Computed values

compound; symmetry; theory; maximum static nonlinear optical coefficient d over all directions for parallel polarisations [pm/V]; static powder SHG coefficient [pm/V]
rubidium tetrathiotungstate; Pnma; the static χ⁽²⁾, static, by perturbation theory; 0.00; 0.00
orthorhombic plumbous fluoride; -; the static χ⁽²⁾, static, by perturbation theory; 0.00; 0.00
Sn3(PO4)F3; R3; r2SCAN, static, by perturbation theory; 1.46; 1.00